Relaxed structures from a DFT study of these cases:
- cleavage on the (0001) plane of ZrS2 (P-3m1); 1T polytype
- the (0001) surface of ZrS2 (P-3m1); 1T polytype, cut between atomic planes 2.97 Å apart, with S outermost on both sides

They can include metastable forms, forms that only their symmetry keeps from distorting, and reference structures, such as a clean host or a free molecule. Many lattices were held, and may come from another functional. Learned potentials proposed many of the starting structures, and made any amorphous part.

The crystal (ZrS2), relaxed in r2SCAN+rVV10 with the lattice free:
{"group": "P-3m1", "cell": {"a": 3.676, "c": 5.857}, "sites": [["S", "2d", "1/3", "2/3", 0.2462], ["Zr", "1a", 0, 0, 0]]}

A slab (6 S and 3 Zr atoms), relaxed in r2SCAN+rVV10 with the first 3 atoms held:
9
Lattice="3.6756 0 0 1.8378 3.1831 0 0 0 27.1" pbc="T T F"
S 1.837 1.061 12.107
Zr 3.674 0 13.549
S 3.674 2.122 14.991
S 1.837 1.061 6.232
Zr 3.674 0 7.673
S 3.674 2.122 9.115
S 1.837 1.061 17.982
Zr 3.674 0 19.424
S 3.674 2.122 20.865

The crystal (ZrS2), relaxed in rev-vdW-DF2 with the lattice free:
{"group": "P-3m1", "cell": {"a": 3.656, "c": 5.821}, "sites": [["S", "2d", "1/3", "2/3", 0.2507], ["Zr", "1a", 0, 0, 0]]}

The crystal (ZrS2), relaxed in optB88-vdW with the lattice free:
{"group": "P-3m1", "cell": {"a": 3.678, "c": 5.863}, "sites": [["S", "2d", "1/3", "2/3", 0.2484], ["Zr", "1a", 0, 0, 0]]}

A slab (12 S and 6 Zr atoms), relaxed in r2SCAN+rVV10 with the first 6 atoms held:
18
Lattice="3.6756 0 0 0 6.3663 0 0 0 27.1" pbc="T T F"
S 1.838 1.061 12.109
S 0 4.244 12.109
Zr 0 0 13.551
Zr 1.838 3.183 13.551
S 0 2.122 14.993
S 1.838 5.305 14.993
S 1.86 1.018 6.244
S 0.022 4.201 6.244
Zr 1.86 3.139 7.685
Zr 0.022 6.322 7.685
S 0.022 2.079 9.127
S 1.86 5.262 9.127
S 1.817 1.104 17.974
S 3.654 4.287 17.974
Zr 3.654 0.044 19.416
Zr 1.816 3.227 19.416
S 3.654 2.165 20.857
S 1.817 5.348 20.857
